[r²SCAN] LiSH (lithium bisulfide) (Ama2): density of states effective mass for electrons = 0.56 m₀, NC (300 K) = 1e+19 cm^-3, energy separation between the two lowest conduction bands = 0.21 eV, hole effective mass = 1.1 m₀, hole DOS effective mass = 1.3 m₀, effective valence band density of states (300 K) = 3.7e+19 cm^-3
[r²SCAN] LaCa5S6 (C2/m): cell volume per atom = 23 A^3/atom
[r2SCAN+SOC] ScSbS3 (P2_1/m): valence-band spin splitting = 0.00 meV, k-linear spin-splitting coefficient of the valence band = 0.00 eV Å, spin-splitting energy ΔE (CB) = 0.00 meV, CB spin-splitting coefficient α = 0.00 eV Å
[r²SCAN] BiYBa2O6 (C2/m): electric field gradient Vzz at Ba = -3.77 ×10²¹ V/m², asymmetry parameter of the electric field gradient at Ba = 0.57, magnitude of the Ba quadrupole coupling constant = 21.5 MHz, frequency of the uppermost Ba NQR line = 11.3 MHz, electric field gradient Vzz at Y = -0.76 ×10²¹ V/m², asymmetry parameter of the electric field gradient at Y = 0.93
[r²SCAN] Ir6WMg5 (Immm): average net Bader charge per Mg atom = 1.62 e, average net Bader charge per W atom = 1.26 e, average net Bader charge per Ir atom = -1.56 e
[HSE06] SnZnBa (P-6m2): calculated band gap in the presence of spin-orbit coupling = 0.00 eV
[r²SCAN] Fe5Sc2C4 (Fmmm): unscreened intraband plasma energy = 3.14 eV, lowest of the three principal unscreened plasma energies = 2.65 eV, energy of the lowest plasmon mode = 11.47 eV, solar absorptance αs (opaque) = 47 %, daylight transmission at 10 nm thickness = 23 %, hyperbolic spectral bandwidth Δ(ħω) = 0.00 eV
[r²SCAN] Sc3Mg3Pd2Pt (P-62m): CIELAB lightness = 79, color coordinate a* = 2, CIE 1976 b* coordinate = 10, colour coordinate C* (CIELAB) = 10